| crystal | space group | theory | bulk modulus [GPa] |
|---|---|---|---|
| Sr$_{4}$InSi$_{3}$ | Pmm2, #25 | r2SCAN | 41 |
| La6AuIn2 | P-62m | r2SCAN | 36 |
| Zr$_{2}$N | P$\bar{3}$m1, #164 | r2SCAN | 159 |
| Ta$_{4}$GaGe | P4/mcc, #124 | r2SCAN | 210 |